[r²SCAN] polar orthorhombic (Pca21) HfO2 with Nd on 6.25% of the cation sites and compensating vacancies on 1.56% of the O sites, (001) film at 0% biaxial strain, one quasi-random Hf30Nd2O63 cell, uniform polarization reversal through the tetragonal structure (remark: the same calculation in r2SCAN+rVV10 missed its lab check; the tetragonal structure is distorted; real films switch at far lower fields): ideal coercive field from the steepest point of the switching energy profile, forward = 16.9 MV/cm, backward-switching intrinsic Ec, from the steepest gradient of the energy–polarization path = 11.2 MV/cm
[RPBE//r2SCAN+rVV10] α-Al2O3(1-102) hydroxylated to 4.1 terminal OH and 4.1 bridging OH per nm², etch step *Al + *OH + HF(g) + H2O(g) → *Al-F + H2O(g) + H2O(g) (HF turning OH into H2O, with H2O as the proton's relay), in-plane cell area of 1.22 nm² (remark: not checked against measurements): E_coads (both molecules before reaction, negative when bound) = -1.55 eV, energy of reaction for infinitely separated reactants and products = -0.62 eV, final-state energy relative to the separated reactants (products still adsorbed) = -2.73 eV, E_des (both gaseous products together) = 2.11 eV
[HISS] an O vacancy with added S near the interface of amorphous SiO2 on amorphous InGaZnO4 (model 2), 1.3 Å into the amorphous InGaZnO4 from interface 2 (remark: one site in one model; shallow levels aren't counted; the passivant doesn't stay bonded at the defect; includes a wider rearrangement of the stack; a more oxidized form may be more stable; its depth differs with its charge): equilibrium charge state for EF = E_VBM of a-InGaZnO4 = 6 e
[harmonic transition-state theory on RPBE//rev-vdW-DF2] reaction Al(CH3CH(CH2)CH3)2(dmap)* → Al(CH3CH(CH2)CH3)2* + dmap* on Al/Cu-terminated θ-CuAl2(101), dmap: 1-dimethylamino-2-propoxide (remark: the surface itself rearranges; DFT didn't follow the whole path): log₁₀ of the forward rate constant kf (s⁻¹) at 200 °C = 1.9, log₁₀ of the forward rate constant kf (s⁻¹) at 300 °C = 3.9, log₁₀ of the forward rate constant kf (s⁻¹) at 400 °C = 5.3, log₁₀(k_−1/s⁻¹), reverse step, per site with θ = 1 for each reacting adsorbate, T = 300 °C = 3.7, common logarithm of the reaction probability per molecule striking the surface from the gas at 300 °C = -16.4